crystal, symmetry, theory, result
AuZn2AlTe4, I-42m, HISS, second-order elastic constant C13 44.34 GPa; second-order elastic constant C33 76.62 GPa; second-order elastic constant C44 33.74 GPa; Poisson's ratio (Hill) 0.301; longitudinal wave velocity of the polycrystalline aggregate 3.787 km/s; polycrystalline shear wave velocity 2.022 km/s
KHf2N3, P-3m1, GGA-PBEsol, second-order elastic constant C13 42.36 GPa; second-order elastic constant C33 249.2 GPa; second-order elastic constant C44 52.36 GPa; Poisson's ratio (Hill) 0.245; longitudinal wave velocity of the polycrystalline aggregate 5.418 km/s; polycrystalline shear wave velocity 3.148 km/s
Al2CTe, P-4m2, GGA-PBEsol, second-order elastic constant C13 65.14 GPa; second-order elastic constant C33 143.9 GPa; second-order elastic constant C44 47.89 GPa; Poisson's ratio (Hill) 0.306; longitudinal wave velocity of the polycrystalline aggregate 5.854 km/s; polycrystalline shear wave velocity 3.096 km/s
In2SeS, R3m, rev-vdW-DF2, second-order elastic constant C13 12.48 GPa; second-order elastic constant C33 32.04 GPa; second-order elastic constant C44 10.13 GPa; Poisson's ratio (Hill) 0.261
SrGe2Se3, P-3m1, GGA-PBEsol, second-order elastic constant C13 42.82 GPa; second-order elastic constant C33 95.92 GPa; second-order elastic constant C44 54.29 GPa; Poisson's ratio (Hill) 0.235; longitudinal wave velocity of the polycrystalline aggregate 4.480 km/s; polycrystalline shear wave velocity 2.637 km/s
Sr2HgI4, R-3m, rVV10, second-order elastic constant C13 9.30 GPa; second-order elastic constant C33 16.11 GPa; second-order elastic constant C44 6.88 GPa; Poisson's ratio (Hill) 0.296
ZrV2N3, P4/mmm, GGA-PBEsol, second-order elastic constant C13 124.5 GPa; second-order elastic constant C33 553.0 GPa; second-order elastic constant C44 116.3 GPa; highest spin moment of any atom 0.442 μB; Poisson's ratio (Hill) 0.266; longitudinal wave velocity of the polycrystalline aggregate 8.427 km/s
YNiGa, P-6m2, GGA-PBEsol, second-order elastic constant C13 73.62 GPa; second-order elastic constant C33 101.2 GPa; second-order elastic constant C44 44.17 GPa; Poisson's ratio (Hill) 0.357; longitudinal wave velocity of the polycrystalline aggregate 4.568 km/s; polycrystalline shear wave velocity 2.152 km/s
LuScAsTe, R3m, GGA-PBEsol, second-order elastic constant C13 51.32 GPa; second-order elastic constant C33 147.8 GPa; second-order elastic constant C44 63.85 GPa; isotropically averaged Drude plasma energy 3.101 eV; in-plane Drude plasma frequency 3.615 eV; Drude ħω_p (c-axis component) 1.650 eV
MgCd2SeTe2, P3m1, LDA, second-order elastic constant C13 31.38 GPa; second-order elastic constant C33 71.51 GPa; second-order elastic constant C44 12.80 GPa; Poisson's ratio (Hill) 0.353; longitudinal wave velocity of the polycrystalline aggregate 3.534 km/s; polycrystalline shear wave velocity 1.682 km/s
SrMg2Y, P4/mmm, GGA-PBEsol, second-order elastic constant C13 23.73 GPa; second-order elastic constant C33 41.42 GPa; second-order elastic constant C44 25.38 GPa; isotropically averaged Drude plasma energy 3.028 eV; in-plane Drude plasma frequency 3.361 eV; Drude ħω_p (c-axis component) 2.218 eV
Mg2YCo2, I4/mmm, GGA-PBEsol, second-order elastic constant C13 55.70 GPa; second-order elastic constant C33 127.0 GPa; second-order elastic constant C44 23.59 GPa; highest spin moment of any atom 0.285 μB; Poisson's ratio (Hill) 0.333; longitudinal wave velocity of the polycrystalline aggregate 4.851 km/s